First-principles data

compound & case & functional & remark & result \\
\hline
the gas-phase ion-pair formation e⁻ + SePhCl → SeCl⁻ + Ph⁺ + e⁻ & - & PBE0-D3(BJ)//ωB97X-D3(BJ) & not checked against measurements & thermochemical threshold energy at 0 K 8.97 eV \\
amorphous In-Zn oxide (In:Zn = 1:5) & O atom (bonded to 3 In and 1 Zn; 2.95 Å from the defect) at an O vacancy holding two H (charge +2; as one H on metal and a hydroxyl; the missing O was bonded to 2 In and 2 Zn; nearest metals Zn at 1.8 Å, In at 2.4 Å, In at 2.4 Å, Zn at 2.8 Å and Zn at 3.6 Å) & r²SCAN & such values missed their lab check; a learned potential made the glass & quadrupole coupling C_Q of ¹⁷O 2.41 MHz; field-gradient asymmetry η 0.87 \\